First-principles data

Within r2SCAN on HSE06 geometries, Au on the Al site (AuAl) in alpha-aluminium oxide (charge -1, spin 1/2, about C1 symmetry, nucleus: O with 3 Al at 1.81 to 1.93 Å and 1 Au at 2.05 Å, 2.05 Å from the atom with the most spin) (remark: in a test radical the isotropic part was over 25% off the all-electron value) is found to have a Fermi contact hyperfine coupling a_iso of ¹⁷O of -48.2 MHz and an A_dip(¹⁷O) (A∥ = A_iso + 2A_dip) of -20.5 MHz. Within r2SCAN on HSE06 geometries, S on O's site next to Ti on Hf's site in monoclinic HfO2 (space group P21/c) (charge +1, spin 1/2, on the O site with 3 Hf at a mean 2.08 Å, about C1 symmetry, nucleus: O with 3 Hf at 2.07 to 2.13 Å, 3.05 Å from the atom with the most spin) (remark: this charge is never the stable one; in a test radical the isotropic part was over 25% off the all-electron value) is found to have a Fermi contact hyperfine coupling a_iso of ¹⁷O of -7.74 MHz and an A_dip(¹⁷O) (A∥ = A_iso + 2A_dip) of -4.17 MHz. Within DD-PBE0 on HSE06 geometries, Pd on the Zr site (PdZr) in monoclinic zirconium oxide (space group No. 14) (charge +2, spin 1, about C1 symmetry, nucleus: O with 1 Pd at 1.99 Å and 2 Zr at 2.33 to 2.45 Å, with the most spin) (remark: a lower, rearranged state exists) is found to have a Fermi contact hyperfine coupling a_iso of ¹⁷O of -28.4 MHz, an A_dip(¹⁷O) (A∥ = A_iso + 2A_dip) of -60.2 MHz, an e²qQ/h for ¹⁷O of -11.4 MHz and an integrated spin magnetization in the atom's Voronoi volume of 0.861 electrons.